KCrF₆ (space group #148); r2SCAN+U; ρ 3.09 g/cm^3; energy relative to competing phases -53 meV/atom
Ba₅(O₂)₄(OH)₂ (space group #5); r2SCAN meta-GGA; ρ 5.24 g/cm^3; energy relative to competing phases 12 meV/atom; cohesive energy of the solid 4.58 eV per atom
CaIr4Be2Zn2 (space group I4/mmm); r2SCAN meta-GGA; ρ 12.00 g/cm^3; cohesive energy of the solid 4.86 eV per atom; electronic DOS g(EF) 0.607 per eV per atom
HClO (space group #19); r2SCAN+rVV10; ρ 1.57 g/cm^3; energy relative to competing phases 178 meV/atom; cohesive energy of the solid 2.60 eV per atom
Sr(ClO₄)₂ (space group #70); r2SCAN meta-GGA; ρ 3.41 g/cm^3; energy relative to competing phases 97 meV/atom; cohesive energy of the solid 3.17 eV per atom [lab value: Sr(ClO4)2 (phase not stated): density 3 g/cm³ (298 K)]
Na₄BeN₂ (space group #166); r2SCAN meta-GGA; ρ 2.11 g/cm^3; energy relative to competing phases 91 meV/atom; cohesive energy of the solid 2.78 eV per atom
Rb₂CO₃ (space group #63); r2SCAN meta-GGA; ρ 1.98 g/cm^3; cohesive energy of the solid 4.71 eV per atom [lab value: Rb2CO3 (P21/c): density 3.47 g/cm³]
LuAlF6 (space group R-3); r2SCAN meta-GGA; ρ 4.62 g/cm^3; energy relative to competing phases 29 meV/atom; cohesive energy of the solid 5.75 eV per atom
cristobalite-type BAsO₄; GGA-PBE; ρ 3.46 g/cm^3; energy relative to competing phases -65 meV/atom; cohesive energy of the solid 5.29 eV per atom [lab value: density 3.64 g/cm³ (tetragonal, 298 K)]
TiIrH (space group #123); r2SCAN meta-GGA; ρ 12.61 g/cm^3; energy relative to competing phases 77 meV/atom; cohesive energy of the solid 5.34 eV per atom; electronic DOS g(EF) 0.36 per eV per atom
TmMg₃TlPb₃ (space group #194); r2SCAN meta-GGA; ρ 8.50 g/cm^3; electronic DOS g(EF) 0.368 per eV per atom
Fe₂O(AsO₄) (space group #15); r2SCAN+U; ρ 4.59 g/cm^3